bare tungsten(110), HfI4 adsorbed on a full inhibitor layer of acetic acid (bound by AcOH → C2H3O2* + ½ H2; 7.4 per nm²), less one molecule per cell,, 1.48 nm² periodic slab model by r2SCAN+rVV10 (remark: not checked against measurements) -> adsorption energy for molecular (undissociated) adsorption, negative if favorable -0.55 eV
bare copper(111), MoO2Cl2 adsorbed on a full inhibitor layer of acetylacetone (enol) (bound by Hacac → C5H7O2* + ½ H2; 2.7 per nm²), less one molecule per cell,, 1.48 nm² periodic slab model by rev-vdW-DF2//r2SCAN+rVV10 (remark: not checked against measurements) -> adsorption energy for molecular (undissociated) adsorption, negative if favorable -1.35 eV
bare molybdenum(110), tetrakis(dimethylamido)molybdenum adsorbed on a full inhibitor layer of acetylacetone (enol) (bound by Hacac → C5H7O2* + ½ H2; 3.3 per nm²), less one molecule per cell,, 1.54 nm² periodic slab model by r2SCAN+rVV10 (remark: not checked against measurements) -> adsorption energy for molecular (undissociated) adsorption, negative if favorable -0.92 eV
bare ruthenium(0001), (cyclopentadienyl)tris(dimethylamido)hafnium adsorbed on a full inhibitor layer of hexanethiol (bound by HexSH → C6H13S* + ½ H2; 5.7 per nm²), 1.57 nm² periodic slab model by rev-vdW-DF2//r2SCAN+rVV10 (remark: not checked against measurements) -> adsorption energy for molecular (undissociated) adsorption, negative if favorable -0.41 eV
β-phase Si₃N₄(0001) covered by 6.0 OH and 6.0 NH per nm², bis(ethylcyclopentadienyl)ruthenium adsorbed, 1.50 nm² periodic slab model by HSE06-D3(BJ)//r2SCAN+rVV10 (remark: not checked against measurements; the slab has a lower form) -> adsorption energy for molecular (undissociated) adsorption, negative if favorable -0.95 eV
bare TiN(100) surface, (1-ethyl-1,4-cyclohexadiene)(ethylbenzene)ruthenium adsorbed on a full inhibitor layer of acetic acid (bound by AcOH → C2H3O2* + ½ H2; 5.6 per nm²), 1.78 nm² periodic slab model by rev-vdW-DF2//r2SCAN+rVV10 (remark: not checked against measurements; its electronic state is in doubt) -> adsorption energy for molecular (undissociated) adsorption, negative if favorable -0.46 eV
OH-terminated amorphous HfO₂ (6.7 OH nm⁻²), tetrakis(dimethylamido)hafnium adsorbed on a full inhibitor layer of methanethiol (bound by MeSH + OH* → CH3S* + H2O; 3.3 per nm²), 1.19 nm² periodic slab model by rev-vdW-DF2//r2SCAN+rVV10 (remark: not checked against measurements; one patch of a glass that a learned potential made) -> adsorption energy for molecular (undissociated) adsorption, negative if favorable -0.85 eV
amorphous SiO2 with 4.1 OH per nm², (2,4-dimethylpentadienyl)(ethylcyclopentadienyl)ruthenium adsorbed on a full inhibitor layer of butylphosphonic acid (bound by BuPO3H2 + OH* → PC4H10O3* + H2O; 3.4 per nm²), less one molecule per cell,, 1.45 nm² cell by HSE06-D3(BJ)//r2SCAN+rVV10 (remark: not checked against measurements; one patch of a glass that a learned potential made; the slab has a lower form) -> adsorption energy for molecular (undissociated) adsorption, negative if favorable -0.99 eV
a-Al₂O₃ (7.2 OH/nm²) after the reaction O-H* + Ru(EtCp)2 → O-Ru(EtCp)* + EtCpH, H2 adsorbed, 1.11 nm² periodic slab model by optB88-vdW//r2SCAN+rVV10 (remark: not checked against measurements; one patch of a glass that a learned potential made; the adsorbed molecule has a nearly broken bond; the slab has a lower form) -> adsorption energy for molecular (undissociated) adsorption, negative if favorable -0.11 eV
bare Pt(111), HfCl4 adsorbed on a full inhibitor layer of aniline (bound by aniline → aniline*; 1.8 per nm²), 1.67 nm² cell by rev-vdW-DF2//r2SCAN+rVV10 (remark: not checked against measurements; it binds more strongly between the inhibitors) -> adsorption energy for molecular (undissociated) adsorption, negative if favorable -1.12 eV